DFT results

hybrid DFT (HSE06) run on LaFe₂In (No. 51) finished: calculated electronic band gap = 0.0 eV
DFT (r2SCAN) run on Li₂Tm₃Ge₃ (No. 63) finished: modulus of rigidity (G) = 50.7 GPa, Young's modulus E = 121 GPa, Poisson's coefficient ν = 0.20, theoretical density = 7.66 g/cc, bulk modulus (K) = 62.8 GPa, universal anisotropy index A^U = 1.0